Calculated properties

[BEEF-vdW + harmonic transition-state theory on rescaled rev-vdW-DF2 geometries and vibrations] inward diffusion of F at the Al/Ir-terminated IrAl(110) surface, the most weakly bound atom of an adsorbed layer of 5.9 F atoms/nm² (3 per cell), with the others left on the surface, from its most stable site on the surface to that up to 2.15 Å deep (remark: not checked against measurements; a whole plane shifted sideways, so it may depend on the slab's size; the saddle leads to a state with another adatom moved): log10 of the rate constant in s⁻¹ (200 °C) = -43.1, log10 of the rate constant in s⁻¹ (300 °C) = -33.5, log10 of the rate constant in s⁻¹ (400 °C) = -26.9
[DD-r2SCAN] sinoite (Si2N2O), substitutional Al on the Si site complexed with interstitial H, most stable geometry for each charge state (remark: not checked against measurements): transition level above valence band (+1/0) = 0.91 eV, pressure coefficient of the transition level's height above the valence band (+1/0) = 13 meV/GPa, pressure coefficient of the transition level's depth below the conduction band (+1/0) = 50 meV/GPa
[r2SCAN meta-GGA] O vacancy with 2 N in place of 2 O beside it near the interface of orthorhombic Hf0.5Zr0.5O2(100) on amorphous Al2O3, 0.0 Å deep in a-Al2O3, measured from interface 1 (remark: one site in one model; a lower structure may be missing; involves a charge at which two N have bonded as N2 or its anion; includes a wider rearrangement of the stack; not checked against measurements): passivation reaction energy (negative if exothermic) exchanging atoms with N2 molecules and O2 molecules (Fermi level at mid-gap of orthorhombic Hf0.5Zr0.5O2) = 8.13 eV
[HSE06 hybrid DFT] AlN, substitutional Sc on the Al site complexed with substitutional Y on the Al site, -1 charge state, S = 1/2, symmetry close to C1: net spin on all the Al atoms = 0.20 electrons, net spin on all the N atoms = 0.24 electrons, net spin on all the Sc atoms = 0.34 electrons, net spin on all the Y atoms = 0.21 electrons
[rev-vdW-DF2//r2SCAN+rVV10] Sn(NMe2)4 adsorbed on hydroxylated rutile SnO2(110), with 4.7 terminal OH and 4.7 bridging OH per nm², coverage 0.78 per nm², reacted: SnC8H25N4 (with H from the surface, on O) (remark: not checked against measurements; depends on the slab's thickness; other products may be lower): reactive adsorption energy from the gas (negative if exothermic) = -1.63 eV
[HSE06 on r2SCAN+rVV10 geometries] lanthanum substituted on the hafnium site at the 180° domain wall on (010) in ferroelectric Pca2_1 HfO2, with the tetragonal pattern reversed and the polar layers in register, which is locally Pbca, at -2% biaxial strain across the polar axis, charge -1, defect at (0, 0, 0) of the non-polar parent's cell, one defect per 52 Å² of wall, wall moving with oxygen crossing the cation plane (remark: not checked against measurements): barrier for the same area of wall without the defect = 0.831 eV
[r2SCAN on HSE06 geometries] monoclinic HfO2 (P21/c), In on Hf's site next to Si on Hf's site, charge 0, spin 1/2, about C1 symmetry, nucleus: Hf with 7 O at 2.05 to 2.23 Å, 3.1 Å from the atom with the most spin (remark: a lower, rearranged state exists; the isotropic part lacks core polarization): isotropic ¹⁷⁷Hf hyperfine coupling a = -9.36 MHz, axial ¹⁷⁷Hf hyperfine coupling b (A∥ = a + 2b) = -0.45 MHz
[r2SCAN meta-GGA] amorphous Ga-Zn oxide (Ga:Zn = 1:2), O atom (neighbours Ga at 1.88 Å (which has 3 O), Zn at 1.93 Å (4 O), Zn at 2.00 Å (5 O), Zn at 2.09 Å (4 O); 2.92 Å from the defect) at an O vacancy holding one H (charge 0; as H on metal; the missing O was bonded to 1 Ga and 2 Zn; nearest metals Zn at 1.7 Å, Ga at 1.9 Å, Zn at 2.3 Å, Zn at 3.2 Å and Zn at 3.4 Å) (remark: a learned potential made the glass; it may ionize in a larger cell; this form is never the stable one in HSE06): net s spin on the atom (in its PAW sphere) = 0.007 electrons, net p spin on the atom (in its PAW sphere) = 0.044 electrons
[r2SCAN + transition-state theory with r2SCAN vibrations] the Si vacancy on Si-terminated C11b WSi2(112), top atoms shifted to the lowest form found in the cut's own cell (remark: this method missed its lab check on pure metals' adatoms; may depend on the cell's size; this form of the face wouldn't be stable in equilibrium; may not be converged with the cell's size): log10 of the surface mass-transport diffusivity δD in cm³/s at 100 °C (across [11-1], stoichiometric crystal) = -26.7, log10 of the surface mass-transport diffusivity δD in cm³/s at 300 °C (across [11-1], stoichiometric crystal) = -20.9, log10 of the surface mass-transport diffusivity δD in cm³/s at 400 °C (across [11-1], stoichiometric crystal) = -19.3
[RPBE//rev-vdW-DF2] reaction CH4* → CH3* + H* on Ni-terminated δ-Ni2Si(100) (axes b < a < c) precovered with 7.6 CH3 per nm², 1.05 nm² of surface per periodic cell (remark: the layer rearranges into a higher form than its reference, and a lower one may exist; the search may have missed a lower arrangement of the layer): activation barrier from the adsorbed reactant = 2.65 eV, reverse activation barrier from the separately adsorbed products = 0.24 eV, energy of the transition state relative to the gas-phase reactant = 2.70 eV, energy of the transition state less that on the clean surface, both relative to the gas = 1.70 eV
[r2SCAN+rVV10] clean (100) surface of germanium with p(2×2) ordering of buckled dimers, C atom (bonded to 3 F and C; one of 2 alike) of intact adsorbed hexafluoroacetylacetone (enol), coverage = 0.78/nm2: shortest bond length C-F = 1.34 Å, longest bond length C-F = 1.35 Å, bond length C-C = 1.52 Å, height above the adsorbate-free surface's top heavy atom = 2.0 Å
[harmonic transition-state theory on r2SCAN+rVV10//rev-vdW-DF2] loss of one H from adsorbed AlH3(N(CH3)3) to adsorbed AlH2(N(CH3)3) plus adsorbed H on the Ir(111) surface precovered with 6.8 Cl per nm², 1.03 nm² of surface per periodic cell (remark: the same calculation in rev-vdW-DF2 missed its lab check on clean surfaces' barriers; an adsorbed state may be short-lived; it may split as it lands; the saddle has no imaginary mode on a rigid slab; may be too fast, as any rise to the separated fragments isn't counted): log10 of the forward rate constant in s⁻¹ (200 °C) = 9.8, log10 of the forward rate constant in s⁻¹ (300 °C) = 10.3, log10 of the forward rate constant in s⁻¹ (400 °C) = 10.6
[ωB97M-V/SMD//B3LYP-D4] TS3 structure for aqueous HF2⁻ cleavage of the Si-Si bond of the silicon cluster model Si(OH)3-SiH(SiH3)2, 3 further explicit waters, etchant at 1 mol/L, associative path; at this point: H transfer: intrinsic atomic orbital charge on the central Si = 1.99 e, intrinsic atomic orbital charge on the leaving Si = -0.30 e
[DFT (PBEsol)] Si transport along the (20-21)/[1-210] symmetric tilt grain boundary in hexagonal close-packed Ru (remark: the same calculation in r2SCAN missed its lab check): migration barrier of the pair of substitutional Si and a vacancy on Ru sites (along [1-210]) = 1.37 eV, migration barrier of the pair of substitutional Si and a vacancy on Ru sites (along [10-1-4]) = 2.65 eV
[RPBE//rev-vdW-DF2] H-transfer step from adsorbed CH3CH2CH to the Rh(100) surface, CH3CH2CH* → CH3CH2C* + H* (remark: not checked against measurements): reaction energy (each species adsorbed separately) = -0.70 eV
[HSE06//r2SCAN+rVV10] initially bare α-MoO3(010), after replacing 7.0 O per nm² by S, reaction O(surface) + 1/2 S2(g) → S(surface) + 1/2 O2(g), simulation cell with a 1.29 nm² cross-section parallel to the surface (remark: not checked against measurements; the slab may be too thin): mean reaction energy (from zero up to this coverage) = 1.62 eV